At the DFT (r2SCAN) level, VWPd6 in P-6m2, No. 187 shows a N(E_F) with SOC of 0.52 per eV per atom.

At the DFT (r2SCAN) level, Y2ScSnC in P4/mmm, No. 123 shows a N(E_F) with SOC of 0.47 per eV per atom.